Computed values

Calculations on HfFeRhAl in F-43m with PBEsol yield a density of states within about 0.2 eV of the Fermi level of 0.095 states/eV per atom, a shear modulus (Hill average) of 110.4 GPa, a Young's modulus (Hill average) of 280.4 GPa, an elastic constant C11 of 359.0 GPa, an elastic constant C12 of 125.7 GPa and an elastic constant C44 of 106.4 GPa. With HSE06+BSE, we obtain for titanite-type CaGe2O5 in C2/c (P = 8 GPa) a reflectance at 589 nm of 10.33 % and a refractive index at 589 nm of 1.947. With LDA, we obtain for LaZrNi2Ge2 in P-3m1 (remark: doubtful: it includes the strain energy of another functional's geometry) a formation energy of -0.80 eV/atom. Calculations on MnFe3Co3Pt in P4mm with TM (remark: not the ground state) yield a magnetic moment of 2.01 μB/atom. With PET-OMat-S (machine-learned potential), we obtain for Mo2CrMn3 in R-3m a lowest optical phonon at the zone centre (negative if imaginary) of 129.0 cm⁻¹. Calculations on BaLaAuTe3 in Cmcm with SevenNet-0 (machine-learned potential) yield a volume of 35.0 Å³/atom. Calculations on SrFeCr2O8 in P-3m1 (+2% uniaxial strain parallel to [11-20]) with LDA yield a magnetic moment of 0.33 μB/atom. Calculations on rubidium lead trichloride in R-3 (-0.8% biaxial strain parallel to (11-20)) with HSE06 yield a calculated band gap of 4.62 eV.